First-principles data

PBEsol on HSE06 geometries run on zircon-type HfSiO4, O-site vacancy neighboring the H interstitial, charge 0, spin 1/2, about Cs symmetry, nucleus: Si with 4 O at 1.62 to 1.63 Å, 3.6 Å from the atom with the most spin (remark: this charge is never the stable one; the isotropic part lacks core polarization) finished: ²⁹Si isotropic hyperfine coupling constant = -54.3 MHz, anisotropic part b of the silicon-29 hyperfine interaction (where A∥ = a + 2b) = -0.86 MHz
DFT-HSE06 run on 4H-SiC, Ge-for-Si substitution neighboring a C-site vacancy, 4H polytype, charge -1, spin 1/2, on the hexagonal site of C and the hexagonal site of Si, about C1 symmetry, nucleus: Si with 3 C at 1.89 to 2.00 Å and 1 Si at 2.56 Å, 3.07 Å from the atom with the most spin (remark: the isotropic part lacks core polarization) finished: ²⁹Si isotropic hyperfine coupling constant = -43.0 MHz, anisotropic part b of the silicon-29 hyperfine interaction (where A∥ = a + 2b) = -4.81 MHz
DD-PBE0 on HSE06 geometries run on Si-I, substitutional Ge impurity neighboring a substitutional Zn impurity, charge +1, spin 3/2, about C3v symmetry, nucleus: Si with 4 Si at 2.35 to 2.36 Å, 3.82 Å from the atom with the most spin, mean of 3 alike (remark: the ground state is unsure; probably depends on the cell's size; sensitive to the k-mesh; the isotropic part lacks core polarization) finished: ²⁹Si isotropic hyperfine coupling constant = -0.21 MHz, anisotropic part b of the silicon-29 hyperfine interaction (where A∥ = a + 2b) = -1.26 MHz
DFT-HSE06 run on beta-Si3N4, Sb-for-Si substitution, charge 0, spin 1/2, about Cs symmetry, nucleus: Si with 4 N at 1.67 to 1.74 Å, 3.07 Å from the atom with the most spin, mean of 2 alike (remark: this charge is never the stable one; the isotropic part lacks core polarization) finished: ²⁹Si isotropic hyperfine coupling constant = -6.34 MHz, anisotropic part b of the silicon-29 hyperfine interaction (where A∥ = a + 2b) = -2.50 MHz
DFT-HSE06 run on zinc-blende SiGe (space group F-43m, cubic), H interstitial, an ordered alloy, charge 0, spin 1/2, about C3v symmetry, nucleus: Si with 4 Ge at 2.40 to 2.42 Å, 2.41 Å from the atom with the most spin, mean of 3 alike (remark: this charge is never the stable one; probably depends on the cell's size; sensitive to the k-mesh; the isotropic part lacks core polarization) finished: ²⁹Si isotropic hyperfine coupling constant = -1.30 MHz, anisotropic part b of the silicon-29 hyperfine interaction (where A∥ = a + 2b) = -3.06 MHz
r2SCAN on HSE06 geometries run on low quartz (SiO2), Zr-for-Si substitution neighboring an O-site vacancy, charge -1, spin 1/2, about C1 symmetry, nucleus: Si with 3 O at 1.68 Å, 2.66 Å from the atom with the most spin (remark: the isotropic part lacks core polarization) finished: ²⁹Si isotropic hyperfine coupling constant = 76.9 MHz, anisotropic part b of the silicon-29 hyperfine interaction (where A∥ = a + 2b) = -7.51 MHz
PBEsol on HSE06 geometries run on Si2N2O (space group Cmc2_1, orthorhombic), Al-for-Si substitution neighboring the H interstitial, charge -1, spin 1/2, about C1 symmetry, nucleus: Si with 1 O at 1.64 Å and 3 N at 1.68 to 1.74 Å, 3.1 Å from the atom with the most spin (remark: this charge is never the stable one; the isotropic part lacks core polarization) finished: ²⁹Si isotropic hyperfine coupling constant = 1.30 MHz, anisotropic part b of the silicon-29 hyperfine interaction (where A∥ = a + 2b) = -0.58 MHz
DD-PBE0 on HSE06 geometries run on ZrSiO4 (space group I4_1/amd, tetragonal), Zr-site vacancy, charge -3, spin 1/2, about Cs symmetry, nucleus: Si with 4 O at 1.60 to 1.69 Å, 1.69 Å from the atom with the most spin (remark: this charge is never the stable one; the state is in doubt; the isotropic part lacks core polarization) finished: ²⁹Si isotropic hyperfine coupling constant = 32.8 MHz, anisotropic part b of the silicon-29 hyperfine interaction (where A∥ = a + 2b) = -0.98 MHz
DFT-HSE06 run on ZnGaInO4 (space group P2/m, monoclinic), Si-for-Ga substitution neighboring an In-site vacancy, Ga and Zn ordered in rows, charge -1, spin 1/2, on the In site with 6 O at a mean 2.19 Å, about C1 symmetry, nucleus: Si with 4 O at 1.62 to 1.68 Å, part of the defect, 3.82 Å from the atom with the most spin (remark: the isotropic part lacks core polarization) finished: ²⁹Si isotropic hyperfine coupling constant = 0.20 MHz, anisotropic part b of the silicon-29 hyperfine interaction (where A∥ = a + 2b) = -0.27 MHz